Calculated properties

* amorphous gallium-zinc oxide (5:1 Ga:Zn), O atom (bonded to 2 Ga and 1 Zn at 1.84 to 2.10 Å), quenched structure 7, no defects: LAK on r²SCAN geometries (remark: such values missed their lab check; a learned potential made the glass) ¹⁷O NMR quadrupolar coupling parameter C_Q 4.55 MHz
* amorphous indium-gallium oxide (1:2 In:Ga), O atom (bonded to 1 In and 2 Ga; 2.83 Å from the defect) at an O vacancy (charge +2; the missing O was bonded to 2 In and 1 Ga; nearest metals Ga at 2.2 Å, In at 2.5 Å, Ga at 2.5 Å, In at 2.9 Å and In at 3.5 Å): LAK on r²SCAN geometries (remark: such values missed their lab check; a learned potential made the glass; the sign means little, as η is near 1) ¹⁷O NMR quadrupolar coupling parameter C_Q -4.13 MHz
* amorphous 3:2:1 indium-gallium-zinc oxide, O atom (neighbours Ga at 1.93 Å (which has 4 O), Ga at 1.99 Å (5 O), Zn at 2.06 Å (4 O), In at 2.29 Å (6 O); 2.32 Å from the defect) at an O vacancy with one H 6.8 Å away (charge +1; as H on metal; the missing O was bonded to 2 In, 1 Ga and 1 Zn; the metals nearest to the vacant site are Zn at 1.9 Å, In at 1.9 Å, Ga at 2.3 Å, In at 2.5 Å and In at 3.4 Å): r²SCAN (remark: such values missed their lab check; a learned potential made the glass; includes a lasting rearrangement of the glass) ¹⁷O NMR quadrupolar coupling parameter C_Q 2.32 MHz, EFG asymmetry parameter η 0.27
* amorphous indium-gallium oxide (2:1 In:Ga), O atom (bonded to 3 In; 2.74 Å from the defect) at an O vacancy holding two H (charge +2; as one H on metal and a hydroxyl; the missing O was bonded to 2 In and 1 Ga; nearest metals Ga at 1.9 Å, In at 2.2 Å, In at 2.2 Å, In at 3.4 Å and In at 3.7 Å): LAK on r²SCAN geometries (remark: such values missed their lab check; a learned potential made the glass) ¹⁷O NMR quadrupolar coupling parameter C_Q 2.38 MHz
* amorphous indium-zinc oxide (2:1 In:Zn), O atom (bonded to 3 In and 1 Zn; 2.99 Å from the defect) at interstitial H (charge -1; as H on metal; nearest metals Zn at 1.7 Å, In at 2.1 Å, In at 3.0 Å, Zn at 3.3 Å and In at 3.9 Å): LAK on r²SCAN geometries (remark: such values missed their lab check; a learned potential made the glass; usually not the lowest form at this charge) ¹⁷O NMR quadrupolar coupling parameter C_Q 3.05 MHz
* amorphous 1:3:6 indium-gallium-zinc oxide, O atom (bonded to 1 Ga and 2 Zn; 3.37 Å from the defect) at interstitial H (charge -1; as a hydroxyl; nearest metals Ga at 2.5 Å, Zn at 2.5 Å, In at 3.0 Å, In at 3.0 Å and Ga at 3.0 Å): HSE06 on r²SCAN geometries (remark: such values missed their lab check; a learned potential made the glass; it may ionize in a larger cell; metals trap two of the electrons, and in HSE06 such forms are almost never as stable as charge +1) ¹⁷O NMR quadrupolar coupling parameter C_Q 4.67 MHz
* a-InGaZnO4 (cooling rate 3 K/ps), O atom (bonded to 3 In and 1 Zn; 2.98 Å from the defect) at an O vacancy with one H 2.9 Å away (charge -1; as H on metal; the missing O was bonded to 3 In; the metals nearest to the vacant site are In at 1.9 Å, In at 1.9 Å, In at 2.0 Å, Zn at 2.9 Å and Ga at 3.5 Å): HSE06 on r²SCAN geometries (remark: such values missed their lab check; a learned potential made the glass; metals trap two of the electrons, and in HSE06 such forms are almost never as stable as charge +1; includes a lasting rearrangement of the glass) ¹⁷O NMR quadrupolar coupling parameter C_Q -3.59 MHz
* amorphous indium-gallium oxide (1:5 In:Ga), O atom (bonded to 1 In and 2 Ga; 3.21 Å from the defect) at an O vacancy (charge +2; the missing O was bonded to 1 In and 2 Ga; nearest metals Ga at 1.7 Å, Ga at 2.3 Å, In at 2.5 Å, Ga at 3.0 Å and Ga at 3.2 Å): HSE06 on r²SCAN geometries (remark: such values missed their lab check; a learned potential made the glass; the sign means little, as η is near 1) ¹⁷O NMR quadrupolar coupling parameter C_Q -4.78 MHz
* amorphous indium-zinc oxide (1:2 In:Zn), O atom (bonded to 1 In and 3 Zn; 3.21 Å from the defect) at an O vacancy with one H 2.9 Å away (charge -1; as H on metal; the missing O was bonded to 1 In and 3 Zn; the metals nearest to the vacant site are Zn at 1.5 Å, Zn at 1.6 Å, Zn at 1.9 Å, In at 2.7 Å and In at 2.9 Å): LAK on r²SCAN geometries (remark: such values missed their lab check; a learned potential made the glass; metals trap two of the electrons, and in HSE06 such forms are almost never as stable as charge +1) ¹⁷O NMR quadrupolar coupling parameter C_Q 2.42 MHz
* amorphous In-Ga-Zn oxide (In:Ga:Zn = 2:3:1), O atom (bonded to 1 In, 2 Ga and 1 Zn; 2.70 Å from the defect) at an O vacancy with one H 6.0 Å away (charge -1; as H on metal; the missing O was bonded to 1 In and 2 Ga; the metals nearest to the vacant site are In at 2.0 Å, Zn at 2.3 Å, Ga at 2.5 Å, Ga at 3.0 Å and In at 3.1 Å): r²SCAN (remark: such values missed their lab check; a learned potential made the glass; it may ionize in a larger cell; metals trap two of the electrons, and in HSE06 such forms are almost never as stable as charge +1) ¹⁷O NMR quadrupolar coupling parameter C_Q 1.77 MHz, EFG asymmetry parameter η 0.68
* amorphous indium-gallium oxide (1:1 In:Ga), O atom (bonded to 3 In at 2.01 to 2.22 Å), quenched structure 7, no defects: LAK on r²SCAN geometries (remark: such values missed their lab check; a learned potential made the glass) ¹⁷O NMR quadrupolar coupling parameter C_Q 3.79 MHz
* amorphous Ga-Zn oxide (Ga:Zn = 1:1), O atom (bonded to 2 Ga and 1 Zn; 2.64 Å from the defect) at interstitial H (charge +1; as a hydroxyl; nearest metals Zn at 2.3 Å, Zn at 2.3 Å, Ga at 2.4 Å, Zn at 2.5 Å and Ga at 3.0 Å): HSE06 on r²SCAN geometries (remark: such values missed their lab check; a learned potential made the glass) ¹⁷O NMR quadrupolar coupling parameter C_Q 5.01 MHz